Computed values

Li2PbTeO6 (R3) by r2SCAN+rVV10 => calculated E_g 1.65 eV
SrCaFe2O5 (P212121) by DFT-r2SCAN => magnetic moment per atom 0.00 μ_B/atom
Mg6VO8 (Fm-3m) by r2SCAN+U => mass per unit volume 3.64 g/cm3, E_hull (compound itself excluded from the hull) 25 meV per atom
trigonal CdSb2O6 (P-31m), (0001) surface plane by DFT-r2SCAN (remark: may be polar) => surface energy γ 1.74 J/m²
perovskite KMgF3 (Pm-3m) by r2SCAN+rVV10 => calculated E_g 8.36 eV
hexagonal TaRe2C2 (P63/mmc) by DFT-r2SCAN => V/N 11.5 A^3/atom
hexagonal Fe9Ga4Te3 (P63/m) by a learned potential, on a structure that the potential relaxed and DFT didn't => mean atomic volume of the structure optimised with a machine-learned potential and not with DFT 16.00 A^3/atom, E_f (MLIP energy and geometry, not DFT-relaxed) 0.024 eV atom⁻¹, energy relative to competing phases from a machine-learning potential, on a geometry optimized with the potential but not with DFT 225 meV per atom
Li2PdZn (F-43m) by DFT-r2SCAN => E_f -0.42 eV atom⁻¹
cubic Cs3Ga13As10 (Pm-3) by DFT-HSE06 => calculated E_g 0.24 eV
monoclinic Rb7Ce3GdMnS12 (C2), (011) surface plane by r2SCAN+rVV10 (remark: may be polar) => surface energy γ 0.54 J/m²
monoclinic As2O5 (arsenic pentoxide) (C2/c) by DFT-HSE06 => calculated E_g 3.89 eV
tetragonal Ba4ZnInNb2O12 (P4/mmm) by DFT-r2SCAN => mass per unit volume 6.56 g/cm3, E_hull (compound itself excluded from the hull) 46 meV per atom, cohesive energy per atom 5.72 eV atom⁻¹, DOS(E_F) 0.36 per eV per atom
cubic ScTiW2 (Fm-3m), (110) surface plane by DFT-r2SCAN (remark: perhaps lowered by a distortion) => surface energy γ 1.61 J/m²
K3CuSnSi3 (Pmn21) by DFT-r2SCAN => magnetic moment per atom 0.00 μ_B/atom
KPaP2 (R-3m) by HSEsol => magnetic moment per atom 0.00 μ_B/atom
cubic MnCo (Pm-3m) by RPBE (remark: on (100)) => RPBE potential of zero charge U_PZC -0.95 V, C_dl (RPBE) 19.7 μF/cm²